Formula, Space group, expt., Functional, Result
ErFe₆Sn₄Ge₂, P6/mmm, -, DFT (r2SCAN), crystal density 8.77 g cm⁻³; decomposition energy ΔEd (compound minus competing phases) 40 meV atom⁻¹; N(EF) 0.44 per eV per atom
C54 TiSi2, Fddd, density 4.04 g/cm³ (C54), DFT (r2SCAN), crystal density 4.12 g cm⁻³; decomposition energy ΔEd (compound minus competing phases) 23 meV atom⁻¹; cohesion energy 5.20 eV atom⁻¹; N(EF) 0.35 per eV per atom
Nb3AuZn, I4mm, -, DFT (r2SCAN), crystal density 10.51 g cm⁻³; decomposition energy ΔEd (compound minus competing phases) 45 meV atom⁻¹; cohesion energy 4.94 eV atom⁻¹; N(EF) 0.51 per eV per atom
Mn(SeO3)2, P21/c, -, r2SCAN+U, crystal density 4.07 g cm⁻³; decomposition energy ΔEd (compound minus competing phases) -57 meV atom⁻¹
Y₃GeTe₂, Immm, -, r2SCAN+rVV10, crystal density 5.88 g cm⁻³; decomposition energy ΔEd (compound minus competing phases) 15 meV atom⁻¹; cohesion energy 5.19 eV atom⁻¹; N(EF) 0.32 per eV per atom
Cu₂Ag₃, P4/nmm, -, DFT (r2SCAN), crystal density 10.00 g cm⁻³; decomposition energy ΔEd (compound minus competing phases) 39 meV atom⁻¹; cohesion energy 3.24 eV atom⁻¹; N(EF) 0.29 per eV per atom
Fe₂₁O₂₃, P1, -, r2SCAN+U, crystal density 5.56 g cm⁻³; decomposition energy ΔEd (compound minus competing phases) 42 meV atom⁻¹
Ce₂PSe, I4₁/amd, -, DFT (r2SCAN), crystal density 6.01 g cm⁻³; decomposition energy ΔEd (compound minus competing phases) 13 meV atom⁻¹; cohesion energy 5.48 eV atom⁻¹; N(EF) 0.52 per eV per atom
NaMgAl₃, I-4m2, -, DFT (r2SCAN), crystal density 1.91 g cm⁻³; decomposition energy ΔEd (compound minus competing phases) 81 meV atom⁻¹; cohesion energy 2.65 eV atom⁻¹; N(EF) 0.30 per eV per atom
RbBiSiS₄, P2₁/c, "RbBiSiS4 (monoclinic): density 4.015 g/cm³ (153 K, X-ray density)", r2SCAN+rVV10, crystal density 4.08 g cm⁻³; decomposition energy ΔEd (compound minus competing phases) -24 meV atom⁻¹; cohesion energy 3.86 eV atom⁻¹
SiTe, R3m, -, r2SCAN+rVV10, crystal density 5.22 g cm⁻³; decomposition energy ΔEd (compound minus competing phases) 316 meV atom⁻¹; cohesion energy 3.43 eV atom⁻¹
LaIn₅, P4/mmm, -, DFT (r2SCAN), crystal density 7.34 g cm⁻³; decomposition energy ΔEd (compound minus competing phases) 45 meV atom⁻¹; cohesion energy 3.02 eV atom⁻¹; N(EF) 0.52 per eV per atom